Task: estimate the RPBE//rev-vdW-DF2 result for the reaction Al(C2H5)2(dmap)* → Al(C2H5)2* + dmap* on Al/Cu-terminated θ-CuAl2(101) (dmap: 1-dimethylamino-2-propoxide).
Answer: activation energy from the adsorbed reactant 0.75 eV and ETS − E(gas-phase reactant) 0.80 eV

Q: What does ωB97M-V//ωB97X-D3(BJ) give for loss of neutral CO from Cr(CO)4(NH3)⁻ to form Cr(CO)3(NH3)⁻ in the gas phase (remark: not checked against measurements; the double hybrid and the other functionals disagree)?
A: The reaction energy for dissociation at 0 K is 1.86 eV.

Q: What does ωB97X-D3(BJ) give for gaseous Ru(N(CH3)2)F4?
A: The μ_tot is 6.29 D.

Task: estimate the LDA on PBEsol geometries result for a random distribution of C on the Si sublattice of ZrSi2 (zirconium disilicide) in Cmcm (5.9 per 100 lattice sites, or 9% of the Si sites).
Answer: Fermi-level DOS per atom 0.25 states/(eV atom)

Task: estimate the r2SCAN+rVV10//rev-vdW-DF2 result for the reaction Ti(CH2)(CH3)Cp2* → Ti(CH3)Cp2* + CH2* on Si-terminated TiSi(210) (axes b < c < a) (remark: the same calculation in rev-vdW-DF2 missed its lab check).
Answer: activation energy from the adsorbed reactant 0.86 eV

Task: estimate the LDA result for wz-AlN:Zn,Hf with 8.33% Zn and 8.33% Hf as percentages of all cation sites ((0001) film at -3% biaxial strain, one quasi-random Al40Zn4Hf4N48 cell, lowest unconstrained path found for polarization reversal in 48 formula units) (remark: not checked against measurements).
Answer: polarization reversal barrier 100.2 meV per formula unit

Q: What does HSE06 on r2SCAN geometries give for an O atom (bonded to 1 In, 1 Ga and 1 Zn; 3.11 Å from the defect) at an O vacancy (charge 0; the missing O was bonded to 2 In and 1 Ga; nearest metals Zn at 1.5 Å, Ga at 1.8 Å, In at 2.2 Å, In at 2.4 Å and In at 3.7 Å) in amorphous multicomponent oxide with In, Ga and Zn cations in a mole ratio of 1:2:1 (remark: such values missed their lab check; a learned potential made the glass)?
A: The electric quadrupole coupling constant C_Q of the O-17 nucleus is 5.64 MHz.

Task: estimate the RPBE//rev-vdW-DF2 result for the reaction CH3OH* → CH3* + OH* on Ir(211) precovered with 1.6 hfac per nm² (1.82 nm² cell, hfac: hexafluoroacetylacetonate) (remark: the clean surface's cell may differ in width).
Answer: transition-state energy relative to that on the clean surface, both referenced to the gas phase -0.39 eV